orthorhombic IrSi (Pnma, orthorhombic), Si self-interstitial by RPBE + transition-state theory with r2SCAN vibrations (remark: the same calculation in r2SCAN missed its lab check on diffusion in compounds; the perfect crystal would probably distort at 0 K; a lower path may exist; the crystal distorts easily, so it may depend on the cell) => log10 D_d ∥ a (defect diffusivity in cm²/s, T = 300 °C) -9.8
reaction Ti(cyclo[CCHCHCHCH])* → Ti* + cyclo[CCHCHCHCH]* on Si-terminated C54-TiSi2(111) precovered with 2.2 Ti(Cp) per nm², 1.82 nm² surface supercell by rev-vdW-DF2 (remark: this method puts whole depositions too far uphill; the program warned about an electronic state) => reaction energy with each species adsorbed separately 1.74 eV
substitutional defect Ba_Mo in an unsupported 2H-MoS2 sheet one monolayer thick by DFT-HSE06 (remark: the same atoms are lower as another defect; may be a broken-symmetry spin state; such sites, shapes and spins missed their lab check) => overall spin moment when the charge is -1 1 Bohr magnetons, overall spin moment when the charge is -2 0.0 Bohr magnetons
β-Si3N4, substitutional Bi impurity at the Si site, charge-state-specific ground-state geometry by DFT-r2SCAN (remark: not checked against measurements) => E(-1/-2) - E_VBM 4.16 eV, pressure dependence of the (-1/-2) level above E_V, d(E_T − E_V)/dP 6 meV/GPa, d(E_C − E_T)/dp, -1/-2 level 8 meV/GPa
m-HfO2, substitutional C impurity at the O site, 3-fold Hf-coordinated O site, mean distance 2.08 Å, total magnetic moment 0 μB for q = +2 and 1 μB for q = +1, metastable configuration for q = +2 by DD-r2SCAN + one-dimensional multiphonon theory with HSE06 coupling (remark: one charge is never the lowest (negative U); the spin is unsure; a lower electronic state was found; the host also self-traps holes; such values missed their lab check badly, and real capture can be far faster) => direct nonradiative multiphonon hole capture cross section at T = 300 K, initial charge state +1 2e-24 cm²
cubic ZrW2 (Fd-3m, cubic), after r2SCAN structural relaxation by LAK + Boltzmann transport with a constant relaxation time (remark: the same calculation in r2SCAN missed its lab check on Hall coefficients for a constant mean free path; the mean Hall coefficient's sign depends on the scattering that is assumed) => ordinary Hall coefficient R_0 in the weak-field limit at 295 K (negative for electron-like carriers) 0.693 ×10⁻¹⁰ m³/C
reaction SiF(OH)(g) + e⁻ → Si(OH)⁺(g) + F(g) + 2e⁻ by ωB97M-V//ωB97X-D3(BJ) (remark: not checked against measurements) => thermochemical reaction threshold ΔE(0 K) 13.02 eV
Ge, divacancy, at the measured lattice, charge -2, spin 1, about C2h symmetry, nucleus: Ge with 4 Ge at 2.45 to 2.49 Å, 4.41 Å from the atom with the most spin, mean of 2 alike by PBEsol on HSE06 geometries (remark: the ground state is unsure; probably depends on the cell's size) => atomic spin population (Voronoi partitioning) 0.009 electrons
polar orthorhombic (Pca21) ZrO2 with Cd on 6.25% of the cation sites and compensating vacancies on 3.12% of the O sites, cell relaxed to zero stress, single Zr30Cd2O62 SQS, all units switched together through Pbcm, oxygen penetrating the cation planes by DFT-r2SCAN (remark: the same calculation in r2SCAN+rVV10 missed its lab check; real films switch at far lower fields) => intrinsic coercive field for forward switching, from the steepest slope of the energy path 16.0 MV/cm, intrinsic coercive field from the maximum slope of the switching path, backward 15.9 MV/cm
tetragonal CaAu2Ge2 (I4/mmm, tetragonal), after r2SCAN structural relaxation by r2SCAN + SOC => average carrier speed at the Fermi level 9.66 ×10⁵ m/s
GaN, substitutional Co impurity at the Ga site, charge state -1, 3 unpaired electrons by DFT-HSE06 => on-site spring constant k_min of cobalt in the most compliant direction 12.6 eV/Å², on-site force constant of Co along the intermediate principal axis 13.1 eV/Å², maximum principal value of the onsite force-constant tensor Φ_ii of the cobalt atom 13.1 eV/Å²
InGaZnO4 (P2/m), Sb on Ga's site, with its cations ordered, net spin 1 μB at charge +1 and 0 μB at charge 0 by DFT-r2SCAN (remark: one charge is never the lowest (negative U); from an extrapolated curve; such barriers missed their lab check, and real ones can be far lower) => Marcus barrier for electron capture in charge state +1 0.12 eV, activation barrier for capture of a hole at charge 0, Marcus model 0.14 eV
bare Ru(0001), reaction RuO4 → RuO4* (between the inhibitors) at a full inhibitor layer of CF3COOH (bound by CF3COOH → C2O2F3* + ½ H2; 6.3 per nm²), 1.57 nm² cell, gas at 10 Pa by transition-state theory on optB88-vdW//r2SCAN+rVV10 (remark: not checked against measurements; from a constrained structure, not a true saddle; the inhibitors move aside, over an unknown barrier; the top may be a constrained point on the way into the layer; with estimated vibrations) => log10 of the rate constant from the adsorbed state in s⁻¹ at 250 °C -17.2
adsorbed layer of Br atoms on Al-terminated Al3Ti(110), 1.4 nm² surface supercell by rev-vdW-DF2 (remark: the surface itself rearranges; at best metastable in rev-vdW-DF2; may be far too high, as forms that rebuild the surface were set aside) => work function of the adsorbate-covered surface at 9.3 per nm² 5.41 eV, mean net charge per adsorbate from Bader analysis, coverage 9.3 per nm² -0.76 e
CNH2(a) → NH2(a) + C(a), HfN(100), Hf/N termination by rev-vdW-DF2 (remark: not checked against measurements; the program warned about an electronic state) => reaction energy with each species adsorbed separately -0.83 eV
tetragonal CuAl2 (I4/mcm, tetragonal), free-standing (110) slab, 1.13 nm thick,, slab of 11 atomic planes cleaved to leave Al 0.77 Å above the underlying Cu plane on each face, conduction along [001] at 300 K by RPBE on rescaled r2SCAN geometries (remark: not checked against measurements) => Sharvin conductance per unit width 13.1 G₀/nm, conductance per unit cross-section in the ballistic limit 0.881 ×10¹⁵ S/m², Sharvin conductance per unit area relative to the bulk value 0.781, bulk-normalized conductivity (CRTA, same τ as bulk) 0.679